Computed values

Task: estimate the ωB97M-V//ωB97X-D3(BJ) result for gaseous MoO2Cl(NMe2) (name: chloro(dimethylamido)dioxomolybdenum).
Answer: energy of the optimised cation relative to the vertically ionised molecule -0.51 eV and E(anion, optimized) − E(anion, neutral geometry) -0.92 eV

Task: estimate the r²SCAN-D4//ωB97X-D3(BJ) result for the reactant-side complex in the vapor-phase reaction between SiCl3(CH2CH2CH3) and Si(OH)(OSiH3)3 (product Si(OSiH3)3(OSiCl2(CH2CH2CH3)), byproduct HCl) (singlet; second reactant: a molecular model of a lone silanol; surface modeled: silica) (remark: not checked against measurements).
Answer: relative enthalpy ΔH at 298 K (isolated reactants taken as zero) -21.9 kJ/mol

Q: What does scalar-relativistic r²SCAN give for a free pair of neutral cesium and tungsten atoms (screened-to-unscreened ratio of the internuclear potential, for the lowest state found) (remark: not checked against measurements)?
A: The screening function χ at an internuclear separation of 0.9 Å is 0.00771, the screening function χ at an internuclear separation of 1 Å is 0.00549 and the screening function χ at an internuclear separation of 1.1 Å is 0.00394.

Task: estimate the transition-state theory on HSE06-D3(BJ)//r²SCAN+rVV10 result for the reaction O-H* + MoCl5 → O-MoCl4* + HCl at a full inhibitor layer of (dimethylamino)trimethylsilane (bound by SiMe3(NMe2) + H* → SiC3H9* + C2H7N; 2.5 per nm²), less one molecule per cell, on a-Si2N2O with mixed termination (1.7 NH2 + 3.4 OH + 3.4 NH per nm²) (supercell area 1.18 nm², p_gas = 10 Pa) (remark: not checked against measurements; an unconfirmed saddle; its edge-sharing tetrahedra may be unusually reactive; one patch of a glass that a learned potential made; the slab has a lower form; with estimated vibrations).
Answer: decadic logarithm of the reverse reaction rate constant, k in s⁻¹, at 400 °C -2.3 and log10 γ (γ = reaction probability per collision) at 400 °C -5.4

Q: What does rev-vdW-DF2 give for CH3C(CH)CHC(CH2)CH2* dissociation to CH3C(C)CHC(CH2)CH2* + H* at the (10-15) surface of ruthenium (remark: not checked against measurements)?
A: The reaction energy E_rxn, non-interacting separate adsorbates is -0.64 eV.

Q: What does ωB97X-D3(BJ) give for gaseous MoOBr3 (name: tribromooxomolybdenum)?
A: The lowest Hirshfeld spin population (N_α − N_β) on one Br atom is 0.07 and the maximum Hirshfeld atomic spin population for Br is 0.12.

Q: What does B3LYP-D4/C-PCM give for the Si-F cleavage reaction between the OH⁻ anion and halogen-etched silicon in aqueous media (cluster model: SiH2(SiH3)-F) (3 extra explicit H2O, [etchant] = 1 M, associative pathway) (remark: this method missed its lab check; rough, as its top isn't a saddle)?
A: The increase in Gibbs energy at 25 °C across the pair of points setting the barrier in ωB97M-V is 36.0 kJ/mol.

Q: What does PBEsol on r²SCAN+rVV10 geometries give for O on the N site at the 180° domain boundary on the (21-30) plane in wurtzite GaN (kinked IDB*, kink spacing 2½ cells, migrating by kink motion, charge state +1, one defect per 87 Å² of wall) (remark: not checked against measurements; uncorrected for its images' field, which can attract the wall)?
A: The E_b (wall step through the defect, easier direction) is 0.925 eV, the energy barrier for the domain wall to step through the defect in the harder direction is 0.926 eV, the overall energy barrier for the domain wall to pass the defect, easier direction is 1.285 eV and the highest overall energy barrier for domain-wall motion past the defect in the harder direction is 1.314 eV.

Task: estimate the r2SCAN result for a V_O in a stack of (010) m-HfO2 between Mo(110) electrodes (interface #2, 4.5 Å from the electrode's outermost atomic layer, in the monoclinic phase of HfO2, CN = 3 (Hf), 9.4×10¹³/cm²) (remark: one site in one model; not checked against measurements).
Answer: defect formation energy at the electrode Fermi level, referenced to O2 molecules 6.27 eV, energy change on transferring O from this site to an interstitial site within the gate metal (negative if favorable) 5.50 eV and energy to move O from this site to the nearer interface (negative if favorable) 1.35 eV

Q: What does rev-vdW-DF2 give for the band of the symmetric Si-C stretch of CH3 bonded to Si (one mode per cell) at the reacting site after the step O-H* + SiMe3(NMe2) → O-SiMe3* + HNMe2 on hydroxylated (-111) surface of monoclinic HfO2 with 2.3 terminal OH/nm² and 2.3 bridging OH/nm² (simulation cell of 1.3 nm²) (remark: not checked against measurements; the product may have lower forms)?
A: The IR intensity per cell with the field normal to the surface is 0.1 km/mol.

Q: What does r²SCAN+rVV10 give for one W adatom on Stone-Wales-defective free-standing graphene (adsorption minimum, periodically repeated 72-atom sheet)?
A: The work function on the side with the atom is 4.17 eV.

Task: estimate the r²SCAN on HSE06 geometries result for the Cl_O-v_O complex in α-Al2O3 (charge 0, spin 1/2, about C1 symmetry, nucleus: O with 3 Al at 1.78 to 1.86 Å, 2.56 Å from the atom with the most spin) (remark: in a test radical the isotropic part was over 25% off the all-electron value).
Answer: ¹⁷O isotropic hyperfine coupling constant -77.0 MHz and anisotropic ¹⁷O hyperfine coupling constant b (A∥ = a + 2b) -7.80 MHz